{"compound": "hexagonal InPt2Ca", "space_group": "#194", "method": "r2SCAN meta-GGA", "Ca 3d projected DOS at the Fermi level (states/eV per Ca atom)": 0.24, "Pt 5d projected DOS at the Fermi level (states/eV per Pt atom)": 0.20, "In 5s projected DOS at the Fermi level (states/eV per In atom)": 0.097, "In 5p projected DOS at the Fermi level (states/eV per In atom)": 0.47}
{"compound": "hexagonal V2Ta3Ge3", "space_group": "#193", "method": "r2SCAN meta-GGA", "Ta 5d projected DOS at the Fermi level (states/eV per Ta atom)": 1.02, "V 3d projected DOS at the Fermi level (states/eV per V atom)": 0.72, "Ge 4s projected DOS at the Fermi level (states/eV per Ge atom)": 0.011, "Ge 4p projected DOS at the Fermi level (states/eV per Ge atom)": 0.065}
{"compound": "monoclinic Hg2Na3F8", "space_group": "#12", "method": "r2SCAN meta-GGA", "Hg 5d projected DOS at the Fermi level (states/eV per Hg atom)": 0.87, "F 2p projected DOS at the Fermi level (states/eV per F atom)": 0.44}
{"compound": "cubic NbHf3O", "space_group": "#221", "method": "r2SCAN meta-GGA", "Hf 5d projected DOS at the Fermi level (states/eV per Hf atom)": 0.41, "Nb 4d projected DOS at the Fermi level (states/eV per Nb atom)": 0.73, "O 2p projected DOS at the Fermi level (states/eV per O atom)": 0.024}
{"compound": "cubic Pd21Sr2As6", "space_group": "#225", "method": "r2SCAN meta-GGA", "Sr 4d projected DOS at the Fermi level (states/eV per Sr atom)": 0.12, "Pd 4d projected DOS at the Fermi level (states/eV per Pd atom)": 0.19, "As 4s projected DOS at the Fermi level (states/eV per As atom)": 0.088, "As 4p projected DOS at the Fermi level (states/eV per As atom)": 0.23}
{"compound": "orthorhombic ScY2Si2", "space_group": "#71", "method": "r2SCAN meta-GGA", "Y 4d projected DOS at the Fermi level (states/eV per Y atom)": 0.58, "Sc 3d projected DOS at the Fermi level (states/eV per Sc atom)": 0.67, "Si 3p projected DOS at the Fermi level (states/eV per Si atom)": 0.092}
{"compound": "CrSiO2", "space_group": "P2/c", "method": "r²SCAN+U", "Cr 3d projected DOS at the Fermi level (states/eV per Cr atom)": 0.15, "Si 3p projected DOS at the Fermi level (states/eV per Si atom)": 0.24, "O 2p projected DOS at the Fermi level (states/eV per O atom)": 0.024}
{"compound": "tetragonal GaAgPd5", "space_group": "#123", "method": "r2SCAN meta-GGA", "Pd 4d projected DOS at the Fermi level (states/eV per Pd atom)": 0.58, "Ag 4d projected DOS at the Fermi level (states/eV per Ag atom)": 0.099, "Ga 4s projected DOS at the Fermi level (states/eV per Ga atom)": 0.075, "Ga 4p projected DOS at the Fermi level (states/eV per Ga atom)": 0.29}
{"compound": "LaNiSn", "space_group": "C2/m", "method": "r2SCAN meta-GGA", "La 5d projected DOS at the Fermi level (states/eV per La atom)": 0.87, "La 4f projected DOS at the Fermi level (states/eV per La atom)": 0.092, "Ni 3d projected DOS at the Fermi level (states/eV per Ni atom)": 0.50, "Sn 5s projected DOS at the Fermi level (states/eV per Sn atom)": 0.029, "Sn 5p projected DOS at the Fermi level (states/eV per Sn atom)": 0.42}
{"compound": "tetragonal Sn2IrNiLa", "space_group": "#129", "method": "r2SCAN meta-GGA", "La 5d projected DOS at the Fermi level (states/eV per La atom)": 0.67, "La 4f projected DOS at the Fermi level (states/eV per La atom)": 0.072, "Ni 3d projected DOS at the Fermi level (states/eV per Ni atom)": 0.37, "Ir 5d projected DOS at the Fermi level (states/eV per Ir atom)": 0.32, "Sn 5s projected DOS at the Fermi level (states/eV per Sn atom)": 0.024, "Sn 5p projected DOS at the Fermi level (states/eV per Sn atom)": 0.26}
{"compound": "orthorhombic Sn2AuAgSe4", "space_group": "#42", "method": "r²SCAN+rVV10", "Ag 4d projected DOS at the Fermi level (states/eV per Ag atom)": 0.020, "Au 5d projected DOS at the Fermi level (states/eV per Au atom)": 0.080, "Sn 5s projected DOS at the Fermi level (states/eV per Sn atom)": 0.11, "Sn 5p projected DOS at the Fermi level (states/eV per Sn atom)": 0.12, "Se 4p projected DOS at the Fermi level (states/eV per Se atom)": 0.15}
{"compound": "rhombohedral Ga2Ag15Ba2", "space_group": "#166", "method": "r2SCAN meta-GGA", "Ba 5d projected DOS at the Fermi level (states/eV per Ba atom)": 0.73, "Ag 4d projected DOS at the Fermi level (states/eV per Ag atom)": 0.052, "Ga 4s projected DOS at the Fermi level (states/eV per Ga atom)": 0.065, "Ga 4p projected DOS at the Fermi level (states/eV per Ga atom)": 0.77}